At the PBEsol level, a neutral vacancy on the Sb sublattice (V_Sb) (site 2 of 2) in Sb₂Te₃ (space group Immm, orthorhombic) (30-atom cell) shows a mean outward NN displacement Δr around the defect of 0.039 Å and a maximum atomic displacement in the host lattice of 0.103 Å. At the PBE level, neutral Al on the P site (Al_P) (site 2 of 3) in ordered AlP₀.₇₅Sb₀.₂₅ (space group R3m, rhombohedral) (32-atom cell) shows a mean outward NN displacement Δr around the defect of 0.106 Å and a maximum atomic displacement in the host lattice of 0.119 Å. According to PBE, a neutral vacancy on the O sublattice (V_O) (next to 3 Sn) in ordered Sn₀.₇₅Si₀.₂₅O₂ (space group R3̄, rhombohedral) (24-atom cell) has a mean outward NN displacement Δr around the defect of -0.072 Å and a maximum atomic displacement in the host lattice of 0.240 Å. At the PBEsol level, a neutral Al vacancy (site 1 of 4) in Al4As3Sb (space group P3m1) (32-atom cell) shows a mean outward NN displacement Δr around the defect of -0.164 Å and a maximum atomic displacement in the host lattice of 0.177 Å. At the rev-vdW-DF2 level, a neutral S vacancy in Mo2STe3 (space group P3m1) (24-atom cell) shows a mean outward NN displacement Δr around the defect of 0.017 Å and a maximum atomic displacement in the host lattice of 0.115 Å. At the r2SCAN level, a neutral Te vacancy in zinc-blende CdTe (space group F-43m) (32-atom cell) shows a mean outward NN displacement Δr around the defect of -0.124 Å and a maximum atomic displacement in the host lattice of 0.914 Å. At the r2SCAN level, neutral Zn on the Te site (Zn_Te) (2-fold site) in Hg₂ZnTe₃ (space group C2, monoclinic) (24-atom cell) shows a mean outward NN displacement Δr around the defect of -0.025 Å and a maximum atomic displacement in the host lattice of 0.408 Å. According to PBE, a neutral vacancy on the O sublattice (V_O) (next to 2 Si) in HfSiO₄ (space group Cmmm, orthorhombic) (24-atom cell) has a mean outward NN displacement Δr around the defect of 0.323 Å and a maximum atomic displacement in the host lattice of 0.359 Å. According to PBEsol, a neutral Hf-on-Ti antisite (site 1 of 2) in HfTi3O8 (space group Cmmm) (24-atom cell) has a mean outward NN displacement Δr around the defect of 0.086 Å and a maximum atomic displacement in the host lattice of 0.114 Å. According to PBE, a neutral vacancy on the Zn sublattice (V_Zn) in B2 AuZn (32-atom cell) has a mean outward NN displacement Δr around the defect of -0.050 Å and a maximum atomic displacement in the host lattice of 0.050 Å. According to PBEsol, neutral Si on the Mg site (Si_Mg) (site 1 of 2) in Mg₄GeSiO₈ (space group P3m1, trigonal) (28-atom cell) has a mean outward NN displacement Δr around the defect of 0.117 Å and a maximum atomic displacement in the host lattice of 0.315 Å. According to PBE, neutral Te on the C site (Te_C) in Zn₅C₂Te (space group P31m, trigonal) (under -2% of biaxial strain in the (0001) plane (on the ordered crystal's own axes), 24-atom cell) has a mean outward NN displacement Δr around the defect of 0.440 Å and a maximum atomic displacement in the host lattice of 1.111 Å. At the PBE level, a neutral vacancy on the C sublattice (V_C) (site 4 of 6) in PbSi₅C₆ (space group P3m1, trigonal) (36-atom cell) shows a mean outward NN displacement Δr around the defect of -0.001 Å and a maximum atomic displacement in the host lattice of 0.179 Å. According to PBE, a neutral vacancy on the Al sublattice (V_Al) (site 1 of 2) in Ni₃Al₄ (space group P1̄, triclinic) (35-atom cell) has a mean outward NN displacement Δr around the defect of -0.075 Å and a maximum atomic displacement in the host lattice of 0.160 Å. At the r2SCAN level, a neutral vacancy on the Al sublattice (V_Al) (site 3 of 4) in kyanite (Al₂SiO₅) (32-atom cell) shows a mean outward NN displacement Δr around the defect of 0.168 Å and a maximum atomic displacement in the host lattice of 0.223 Å. According to PBE, a neutral vacancy on the As sublattice (V_As) (site 2 of 2) in Na₂LiGaAs₂ (space group Cmce, orthorhombic) (24-atom cell) has a mean outward NN displacement Δr around the defect of -0.074 Å and a maximum atomic displacement in the host lattice of 0.164 Å. At the PBEsol level, a neutral vacancy on the F sublattice (V_F) in FeOF (space group Pmn2₁, orthorhombic) (24-atom cell) shows a mean outward NN displacement Δr around the defect of 0.137 Å and a maximum atomic displacement in the host lattice of 0.221 Å. According to PBEsol, a neutral Mg vacancy (site 3 of 3) in MgZnO2 (space group P3m1) (36-atom cell) has a mean outward NN displacement Δr around the defect of 0.294 Å and a maximum atomic displacement in the host lattice of 0.594 Å. At the r2SCAN level, a neutral vacancy on the As sublattice (V_As) (site 2 of 5) in In₆PAs₅ (space group P1, triclinic) (24-atom cell) shows a mean outward NN displacement Δr around the defect of -0.149 Å and a maximum atomic displacement in the host lattice of 0.590 Å. According to LDA, a neutral vacancy on the C sublattice (V_C) (next to 2 Nb and 4 Ta) in ordered Ta₀.₅Nb₀.₅C (space group P4/mmm, tetragonal) (32-atom cell) has a mean outward NN displacement Δr around the defect of 0.081 Å and a maximum atomic displacement in the host lattice of 0.090 Å. At the PBEsol level, a neutral Nb vacancy (site 3 of 4) in Hf3Nb5N8 (space group Pmm2) (32-atom cell) shows a mean outward NN displacement Δr around the defect of 0.068 Å and a maximum atomic displacement in the host lattice of 0.097 Å. At the PBE level, a neutral vacancy on the Zr sublattice (V_Zr) (next to 2 C and 4 N) in Zr₃CN₂ (space group P1̄, triclinic) (24-atom cell) shows a mean outward NN displacement Δr around the defect of 0.107 Å and a maximum atomic displacement in the host lattice of 0.128 Å. According to r2SCAN, neutral Sb on the Ru site (Sb_Ru) in half-Heusler TaRuSb (24-atom cell) has a mean outward NN displacement Δr around the defect of 0.155 Å and a maximum atomic displacement in the host lattice of 0.186 Å. According to PBEsol, a neutral vacancy on the Ca sublattice (V_Ca) in anhydrite III (CaSO₄) (space group P6₂22, hexagonal) (36-atom cell) has a mean outward NN displacement Δr around the defect of 0.070 Å and a maximum atomic displacement in the host lattice of 0.154 Å.